Calculated properties

AlGeO3 (P-31m); r²SCAN+SOC; spin-splitting energy ΔE (VB): 0.00 meV; coefficient α of the SOC-induced valence-band spin splitting: 0.00 eV Å; SOC-induced conduction-band spin splitting: 0.00 meV; spin-splitting parameter α of the conduction band: 0.00 eV Å
SnCu2Te2 (C2/c); r²SCAN+SOC; spin-splitting energy ΔE (VB): 0.00 meV; coefficient α of the SOC-induced valence-band spin splitting: 0.00 eV Å; SOC-induced conduction-band spin splitting: 0.00 meV; spin-splitting parameter α of the conduction band: 0.00 eV Å
ScBeRbSe3 (P21/m); r²SCAN+SOC; spin-splitting energy ΔE (VB): 0.00 meV; coefficient α of the SOC-induced valence-band spin splitting: 0.00 eV Å; SOC-induced conduction-band spin splitting: 0.00 meV; spin-splitting parameter α of the conduction band: 0.00 eV Å
orthorhombic SnAg8Se6; r²SCAN+SOC; spin-splitting energy ΔE (VB): 71 meV; coefficient α of the SOC-induced valence-band spin splitting: 0.63 eV Å; SOC-induced conduction-band spin splitting: 0.00 meV; spin-splitting parameter α of the conduction band: 0.18 eV Å
ε-bismuth(III) oxide; r²SCAN+SOC; spin-splitting energy ΔE (VB): 0.00 meV; coefficient α of the SOC-induced valence-band spin splitting: 0.00 eV Å; SOC-induced conduction-band spin splitting: 0.00 meV; spin-splitting parameter α of the conduction band: 0.00 eV Å
C7H7N5 (P21/c); r²SCAN+SOC; spin-splitting energy ΔE (VB): 0.00 meV; coefficient α of the SOC-induced valence-band spin splitting: 0.00 eV Å; SOC-induced conduction-band spin splitting: 0.00 meV; spin-splitting parameter α of the conduction band: 0.00 eV Å
LuSr2SbO6 (C2/m); r²SCAN+SOC; spin-splitting energy ΔE (VB): 0.00 meV; coefficient α of the SOC-induced valence-band spin splitting: 0.00 eV Å; SOC-induced conduction-band spin splitting: 0.00 meV; spin-splitting parameter α of the conduction band: 0.00 eV Å
C10H12MnO4P (P-1); r²SCAN+SOC; spin-splitting energy ΔE (VB): 0.00 meV; coefficient α of the SOC-induced valence-band spin splitting: 0.00 eV Å; SOC-induced conduction-band spin splitting: 0.00 meV; spin-splitting parameter α of the conduction band: 0.00 eV Å
Cs4GeSiS6 (Cm); r²SCAN+SOC; spin-splitting energy ΔE (VB): 0.00 meV; SOC-induced conduction-band spin splitting: 0.00 meV
GeOSe (I212121); r²SCAN+SOC; spin-splitting energy ΔE (VB): 8 meV; coefficient α of the SOC-induced valence-band spin splitting: 0.15 eV Å; SOC-induced conduction-band spin splitting: 0.00 meV; spin-splitting parameter α of the conduction band: 0.08 eV Å
Li2AlCO7P (P21/m); r²SCAN+SOC; spin-splitting energy ΔE (VB): 0.00 meV; coefficient α of the SOC-induced valence-band spin splitting: 0.00 eV Å; SOC-induced conduction-band spin splitting: 0.00 meV; spin-splitting parameter α of the conduction band: 0.00 eV Å
Be2MgTe3 (Cc); r²SCAN+SOC; spin-splitting energy ΔE (VB): 0.00 meV; SOC-induced conduction-band spin splitting: 0.00 meV